Within r²SCAN, NiAuSn8Sb10 [Cmmm, no. 65] (remark: doubtful: the cell and its end members may not have kept one structure) is found to have a mixing enthalpy with respect to I4/mmm AuSn4Sb5 and I4/mmm NiSn4Sb5 of 2.343 meV/atom.